Computed values

## rock-salt PbTe (Fm-3m), (001) surface, 6.4 Å film
PW91 results
calculated minimum vertical band gap: 1.276 eV
experimental value: bulk PbTe (rocksalt, Fm-3m): smallest direct gap = 0.32 eV (300 K, direct)